First-principles data

compound; case; method; remark; ΔH_298K for the reaction [eV]
reaction Rh(EtCp)(CO)2(g) + 2 N2O(g) → Rh(s) + cyclo[C(CHCH3)CHCHCHCH](g) + 2 CO2(g) + 1/2 H2(g) + 2 N2(g); -; ωB97M(2) with measured sublimation enthalpies; the same calculation in ωB97M-V missed its lab check; -5.38
the reaction Mo((CH3)3CN)2Cl2(g) + CH3CH(CH3)OH(g) → Mo(s) + 2 CH3C(CH2)CH3(g) + CH3C(CH3)O(g) + H2(g) + N2(g) + 2 HCl(g); -; ωB97M(2) with measured sublimation enthalpies; the same calculation in ωB97M-V missed its lab check; 2.39
reaction Ti(CH3CH(CH3)O)4(g) + 5/2 [AlH(CH3)2]2(g) → TiAl(s) + 4 Al(CH3CH(CH3)O)(CH3)2(g) + 3/2 H2(g) + 2 CH4(g); -; ωB97M(2) with measured sublimation enthalpies and rev-vdW-DF2's formation energy of the solid; the same calculation in ωB97M-V missed its lab check; -0.11
the reaction Ru(C6H6)(chd)(g) + 1/3 O3(g) → Ru(s) + 2 C6H6(g) + H2O(g); chd: 1,3-cyclohexadiene; ωB97M(2) with measured sublimation enthalpies; the same calculation in ωB97M-V missed its lab check; -3.56